When a 2D sheet of ScInSb₄Se₈Br₂ is calculated with PET-OMAD-S (machine-learned potential), the mixing energy relative to isostructural InSb₂Se₄Br and ScSb₂Se₄Br sheets is 5.909 meV atom⁻¹.